Calculated properties

1. NbSbO4 (Pnna): DFT-r2SCAN bulk elastic modulus 86 GPa
2. Ru3Be (R-3m): DFT-r2SCAN bulk elastic modulus 256 GPa
3. NaBaBe3As3 (P4/nmm, no. 129): r²SCAN+rVV10 bulk elastic modulus 60 GPa
4. CsCa3Ge4 (Pmmn, no. 59): DFT-r2SCAN bulk elastic modulus 26 GPa
5. TaZnGa2 (Cmmm, no. 65): DFT-PBEsol bulk elastic modulus 141 GPa
6. Ba3Sc2Te2O12 (P42/mcm, no. 132): DFT-r2SCAN bulk elastic modulus 143 GPa
7. Ru3GaGe2 (P212121, no. 19): DFT-r2SCAN bulk elastic modulus 199 GPa
8. CoNi2 (Immm): DFT-r2SCAN bulk elastic modulus 223 GPa
9. beta-Li3VO4: DFT-r2SCAN bulk elastic modulus 70 GPa
10. Nb3Co2Au3 (P4/mmm): DFT-r2SCAN bulk elastic modulus 170 GPa
11. AlMoO3 (R-3): r²SCAN+U bulk elastic modulus 225 GPa
12. K3IrO5 (P1, no. 1): DFT-r2SCAN bulk elastic modulus 31 GPa